tetragonal AlCu<sub>2</sub>Se<sub>4</sub>Sr [I-42m] by DFT-r2SCAN → unscreened plasma energy of free electrons 1.93 eV, least unscreened plasma energy over polarisations 1.60 eV, lowest plasmon 1.02 eV, width of clear window above plasmon 0.00 eV, sunlight absorbed by an opaque piece 77 %, daylight through a 10 nm film 76 %
orthorhombic Ga<sub>4</sub>IrPdY<sub>2</sub> [Amm2] by DFT-r2SCAN → resistivity times mean free path along worst axis 22.2 ×10⁻¹⁶ Ω m²
orthorhombic AsCLa<sub>3</sub> [Cmcm] by r2SCAN+rVV10 → mean Bader charge (La) 1.24 e, mean Bader charge (C) -1.99 e, mean Bader charge (As) -1.73 e
tetragonal CCo<sub>2</sub>NiSc [P4/mmm] by DFT-r2SCAN → electrons per atom (filled shells, C 2p) 3.7, band centre from the Fermi level (filled shells, C 2p) -5.43 eV
cubic GdTl<sub>3</sub> [Pm-3m] by DFT-r2SCAN → states at the Fermi level 0.52 per eV per atom
orthorhombic GaIn<sub>5</sub>Sn<sub>2</sub> [Pbam] by DFT-r2SCAN → field gradient Vzz (Ga) -2.19 ×10²¹ V/m², field gradient's asymmetry (Ga) 0.57, quadrupole coupling size (Ga) 9.04 MHz, highest NQR line (Ga) 4.76 MHz, field gradient Vzz (Sn) -3.03 ×10²¹ V/m², field gradient's asymmetry (Sn) 0.08
tetragonal Ir<sub>5</sub>Rh<sub>4</sub> [I4/mmm] by DFT-r2SCAN → states at the Fermi level 0.94 per eV per atom
MgTaCo2 [P4/mmm] by DFT-r2SCAN → resistivity times mean free path along worst axis 52.0 ×10⁻¹⁶ Ω m²
orthorhombic AuLa<sub>4</sub>NaO<sub>8</sub> [Cmmm] by DFT-HSE06 → computed least direct gap 3.72 eV, computed band gap with spin-orbit coupling 3.70 eV, computed least direct gap with spin-orbit coupling 3.70 eV
tetragonal Co<sub>4</sub>Ge<sub>7</sub>Sc<sub>4</sub> [I4/mmm] by DFT-r2SCAN → nearest neighbours (Co–Ge) 2.45 Å, nearest neighbours (Ge–Ge) 2.47 Å, nearest neighbours (Sc–Ge) 2.71 Å
orthorhombic GeIn<sub>2</sub>Pt<sub>3</sub> [Cmcm] by DFT-r2SCAN → permittivity at 633 nm (ε1) -4.9, permittivity at 633 nm (ε2) 12
KLi2AcSb2 [P-3m1] by r2SCAN+rVV10 → mean electron effective mass 0.65 electron masses
tetragonal CaNi<sub>4</sub>Si<sub>6</sub> [I-42m] by DFT-r2SCAN → reflectance (450 nm) 55 %, reflectance (550 nm) 52 %, reflectance (633 nm) 42 %, reflectance (650 nm) 42 %
tetragonal CdCu<sub>2</sub>F<sub>8</sub> [I422] by DFT-HSE06 → computed band gap 3.71 eV
tetragonal Au<sub>8</sub>Ca [I4/mmm] by DFT-r2SCAN → resistivity times mean free path along worst axis 14.1 ×10⁻¹⁶ Ω m²
NaBi2Sb3O11 [Pn-3] by DFT-r2SCAN → mean Bader basin volume (Na) 8.1 Å³, mean Bader basin volume (Bi) 18.4 Å³, mean Bader basin volume (Sb) 8.9 Å³, mean Bader basin volume (O) 13.1 Å³
tetragonal Ga<sub>2</sub>MgPd<sub>9</sub> [P4/mmm] by DFT-r2SCAN (remark: metallic, and in good metals electrons carry most of the heat) → bulk over shear modulus 4.06, longitudinal sound speed 4.56 km/s, transverse sound speed 1.96 km/s, mean sound speed 2.22 km/s, Debye temperature 269 K, minimum lattice thermal conductivity 0.78 W/(m K)
tetragonal Ru<sub>3</sub>ScTa<sub>2</sub> [P4/mmm] by DFT-r2SCAN → net magnetic moment 0.05 μB per atom
orthorhombic BeK<sub>2</sub>Te<sub>2</sub> [Ibam] by r2SCAN+rVV10 shifted to the HSE06 gap → refractive index at long wavelengths 2.16, electronic permittivity 4.65, refractive index at 589 nm 2.28, birefringence at long wavelengths 0.104, birefringence at 589 nm 0.125, Abbe number 13
cubic ClCu<sub>6</sub>NdO<sub>8</sub> [Fm-3m] by DFT-r2SCAN (remark: 4f levels left out) → net moment without 4f moments 2 μB per formula unit, magnetisation without 4f moments 0.12 T, spin polarisation at Fermi level percent without 4f moments 88
BaLaSe2 [R-3m] by r2SCAN+rVV10 → permittivity at 633 nm (ε1) 1.1, permittivity at 633 nm (ε2) 2.0
tetragonal Ca<sub>2</sub>IrN<sub>2</sub> [I4/mmm] by DFT-r2SCAN → interband ε2 (0.5 eV) 31, interband ε2 (0.75 eV) 12, interband ε2 (1 eV) 7.9, interband ε2 (1.25 eV) 4.8, interband ε2 (1.5 eV) 4.1, interband ε2 (2 eV) 11
Zr4NiSi [P4/mcc] by DFT-r2SCAN → formation energy -0.53 eV per atom
hexagonal BiMg<sub>14</sub>Sb [P-6m2] by DFT-r2SCAN → formation energy -0.05 eV per atom
trigonal SrBr<sub>2</sub>·6H<sub>2</sub>O [P321] by r2SCAN+rVV10 → electrons per atom (filled shells, O 2p) 5.0, band centre from the valence band top (filled shells, O 2p) -4.31 eV, electrons per atom (filled shells, H 1s) 0.4, band centre from the valence band top (filled shells, H 1s) -7.09 eV, electrons per atom (filled shells, Br 4p) 5.6, band centre from the valence band top (filled shells, Br 4p) -0.77 eV
tetragonal DyGa<sub>6</sub> [P4/nbm] by DFT-r2SCAN → density 7.35 g/cm³
Fe3CoPd4 [C2/m] by DFT-r2SCAN → mean Bader charge (Fe) 0.61 e, mean Bader charge (Co) 0.30 e, mean Bader charge (Pd) -0.54 e
monoclinic Ba<sub>3</sub>Ce<sub>2</sub>P<sub>6</sub>U [C2/m] by r2SCAN+rVV10 → sizes of spin moments (with spin-orbit coupling, Ce) 0.59 μB, sizes of spin moments (with spin-orbit coupling, U) 1.34 μB
V3W2Cr4 [P-3m1] by DFT-r2SCAN → permittivity at 633 nm (ε1) 2.3, permittivity at 633 nm (ε2) 29
orthorhombic BaBrCoO<sub>2</sub> [Cmcm] by r2SCAN+U → quadrupole coupling size (Co) 147 MHz, highest NQR line (Co) 31.4 MHz, field gradient Vzz (O) -2.83 ×10²¹ V/m², field gradient's asymmetry (O) 0.85, quadrupole coupling size (O) 1.75 MHz, highest NQR line (O) 0.475 MHz
rhombohedral Co<sub>17</sub>H<sub>3</sub>Sm<sub>2</sub> [R-3m] by DFT-r2SCAN → net moment without 4f moments 27.37 μB per formula unit, magnetisation without 4f moments 1.30 T, spin polarisation at Fermi level percent without 4f moments -63
tetragonal La<sub>2</sub>Ni<sub>2</sub>Pd [P4/mbm] by DFT-r2SCAN → electrons per atom (filled shells, Pd 4d) 9.3, band centre from the Fermi level (filled shells, Pd 4d) -2.86 eV